Calculated properties

## tetragonal HfSiO4 [I41/amd], (110) face, 7.0 Å thin film
r2SCAN+D3(BJ)-ATM results
E_vac − E_VBM: 8.18 eV

## AuPdSn2, thin film exposing the (11-20) face, with a thickness of about 8 Å
PBE results
DOS near E_F (about ±0.2 eV): 0.642 states/eV per atom

## monoclinic SnGeSi6O16 [C2]
SevenNet-0 (machine-learned potential) results
average volume per atom: 16.0 Å³/atom

## rhombohedral LaYO3 [R32], Ba(Y), substitution level 1/6
r2SCAN+rVV10 results
substitution energy: 4.67 eV